Simulation summary

- net reaction MoF₆(gas) + 6 SiH(CH₃)₃(gas) → Mo(solid) + 6 SiF(CH₃)₃(gas) + 3 H₂(gas): optB88-vdW//rev-vdW-DF2 (remark: this method missed its lab check, putting depositions too far uphill) electronic contribution to the reaction energy -6.79 eV, Gibbs free energy of reaction at 200 °C and 1 bar partial pressure of each gas -7.98 eV, Gibbs free energy of reaction at 300 °C and 1 bar partial pressure of each gas -8.21 eV, Gibbs free energy of reaction at 400 °C and 1 bar partial pressure of each gas -8.44 eV
- monoclinic HfO2 (P21/c), Ba on Hf's site next to a vacancy of O, charge 0, on the O site with 3 Hf at 2.04 to 2.14 Å: r²SCAN O Bader charge (one atom, 2.5 Å from the defect center) -1.28 e, O Bader charge (one atom, 2.6 Å from the defect center) -1.34 e, O Bader charge (one atom, 2.7 Å from the defect center) -1.28 e, Hf Bader charge (one atom, 2.7 Å from the defect center) 2.56 e, Bader charge of one O atom 2.8 Å from the defect center (lower value of the 2 types at that distance) -1.39 e, mean Bader charge on the 2 O atoms in the higher-valued of 2 groups at 2.8 Å from the defect centre -1.33 e
- diamond(111) with a full monolayer of H, one on each top C, Hf atom (in C6H18HfN3; bonded to 3 N, and to C of the surface) of the adsorbed product of the step C-H* + Hf(NMe2)4 → C-Hf(NMe2)3* + HNMe2, coverage = 1.14/nm2: r2SCAN ΔSCF on r2SCAN+rVV10 geometries (remark: not checked against measurements; the product may have lower forms; less sure, as electrons probably drifted into a level that the hole pulls down; less sure for a transition metal in a compound) Hf 4f7/2 binding energy shift relative to Hf bonded to 4 N in gas-phase Hf(NMe2)4 -0.23 eV, final-state effect on the Hf 4f7/2 core-level binding-energy shift relative to Hf bonded to 4 N in gas-phase tetrakis(dimethylamido)hafnium (TDMAH) -1.22 eV
- α-Al₂O₃, Tc replacing Al, spin-polarized, total moment 1 μB at charge state +3 and 2 μB at charge state +2: HSE06 (remark: such values missed their lab check) PL FWHM (0 K, electron capture, initial charge +3) 0.70 eV
- gas-phase dissociation Hf(SMe)4⁺ → Hf(SMe)3 + SMe⁺ (rearranged): ωB97M-V//ωB97X-D3(BJ) (remark: not checked against measurements) dissociation energy D_0 3.60 eV
- Hf_Si near the SiO₂/Si₃N₄ interface, 1.3 Å deep in the a-SiO₂ layer measured from interface 2, bonded to 1 N and 3 O: HISS (remark: one site in one model; shallow levels aren't counted) stable charge state across the a-Si₃N₄ band gap 0.00 e
- BN (F-43m), B on N's site, charge +1, spin 1/2, about Cs symmetry, nucleus: B with 3 B at 1.60 to 1.73 Å, part of the defect and with the most spin: HSE06 (remark: the ground state is unsure; in a test radical the isotropic part was over 25% off the all-electron value) A(¹¹B) principal value (smallest in magnitude) -33.7 MHz, principal ¹¹B hyperfine coupling constant with the second-largest absolute value -35.6 MHz, ¹¹B hyperfine tensor eigenvalue of largest magnitude 76.6 MHz, core spin-polarisation contribution to the ¹¹B Fermi contact term -47.2 MHz
- MgAl₂O₄ (No. 227), (311) surface plane, spinel structure, 14.6 Å slab, relaxed in the 1×1 cell, cut through an atomic plane whose atoms are shared between the two sides, O outermost on both sides, on one slab face, for the O atom 0.28 Å below the outermost atom: r²SCAN (remark: may depend on the slab's thickness) out-of-plane displacement Δz from the bulk site (positive outward) -0.04 Å, lateral atomic relaxation from the bulk-truncated position 0.04 Å
- 4H-SiC (P63mc), Ga on Si's site next to S on C's site, 4H polytype, charge 0, spin 1/2, on the hexagonal site of C and the hexagonal site of Si, about C1 symmetry, nucleus: Ga with 3 C at 1.94 to 1.95 Å and 1 S at 2.28 Å, part of the defect, 3.63 Å from the atom with the most spin: HSE06 (remark: may not be the lowest state of this charge; the cell is far too small for this state; sensitive to the k-mesh; rough, as it's sensitive to the k-mesh; the isotropic part lacks core polarization) gallium-69 contact hyperfine constant 4.23 MHz, axial hyperfine coupling constant b of ⁶⁹Ga (with A∥ = a + 2b) -0.19 MHz
- a shorted capacitor of wurtzite Al0.67Sc0.33N (0001) between Ta-ended TaN(111) electrodes, 8 cation planes thick, ordered alloy with zigzag chains of the rarer cation, rock-salt TaN strained to fit the film, abrupt single-domain model, polarized from bottom to top, with one N vacancy in the outermost layer at the top interface, one per 55 Å², neutral cell: r2SCAN+rVV10 (remark: not checked against measurements; the electrode is strained by up to 5.4%; an electrode reconstructed) vacancy creation energy referred to N₂ at 0 K, with no correction 3.69 eV, Bader electron transfer from the defect to the bottom electrode atoms 0.02, defect-to-top-electrode electron transfer (Bader, electrode atoms only) 0.17
- dissociation of adsorbed CH₂CH into adsorbed CH₂C and H on Rh(100): r2SCAN+rVV10//rev-vdW-DF2 (remark: the same calculation in rev-vdW-DF2 missed its lab check) forward barrier Ea,fwd, referenced to the adsorbed reactant 0.42 eV
- decomposition of ScBr₂* to ScBr* and Br* on the Sc/Si-terminated (010) surface of ScSi indexed with c < a < b: optB88-vdW//rev-vdW-DF2 (remark: the same calculation in rev-vdW-DF2 missed its lab check) forward barrier Ea,fwd, referenced to the adsorbed reactant 1.13 eV
- gas-phase ligand exchange between ReCl₅ and SiH(CH₃)₃ to form ReHCl₄ and SiCl(CH₃)₃: ωB97X-D3(BJ) ΔS_act at 298 K and 1 bar (triplet PES, separated reactants as reference) -167.7 J/(mol K), ZPE correction to ΔH‡ (triplet surface, relative to separated reactants) 4.0 kJ/mol
- monoclinic ZrO2 (P21/c), N on O's site next to N on O's site, charge +1, spin 1/2, on the O site with 3 Zr at a mean 2.09 Å and the O site with 3 Zr at a mean 2.09 Å, about C1 symmetry, nucleus: Zr with 6 O at 2.09 to 2.27 Å and 1 N at 2.22 Å, 3.03 Å from the atom with the most spin: r2SCAN on HSE06 geometries (remark: the isotropic part is numerically unsure by about 3 MHz; the isotropic part lacks core polarization; in a test radical the isotropic part was over 25% off the all-electron value) ⁹¹Zr Fermi contact term A_iso -54.8 MHz
- ordered PbZr₀.₅Ti₀.₅O₃ (No. 160), Fe replacing Ti: DD-RSH-CAM nearest-neighbour Fe–O distance, charge state -4 2.01 Å, displacement of Fe from the lattice site in charge state -4 0.06 Å
- a-Si₃N₄ surface at coverages of 4.3 nm⁻² for NH₂ and 4.3 nm⁻² for NH, etch step (*N)2(*NH)SiF + HF(g) → (*N)(*NH)SiF2 + *NH (HF breaking the Si-N back bond (to *N)), attack on the 1.78 Å bond of the Si with pre-reaction bonds to F (1.61 Å) and N (1.70, 1.78, 1.82 Å), in a cell of 1.16 nm²: transition-state theory on HSE06-D3(BJ)//r2SCAN+rVV10 (remark: r2SCAN+rVV10 missed its lab check on barriers; a higher saddle may lie on the way; a proton is already shared or passed in the adsorbed state; its edge-sharing tetrahedra may be unusually reactive; one patch of a glass that a learned potential made; one site of one small amorphous model; the surface is metastable, as it has a lower form) log10 of the rate constant in s⁻¹ for reaction from the adsorbed state at 25 °C -12.8, log10 of the rate constant in s⁻¹ for reaction from the adsorbed state at 250 °C -1.8, log10 of the rate constant in s⁻¹ for reaction from the adsorbed state at 600 °C 4.1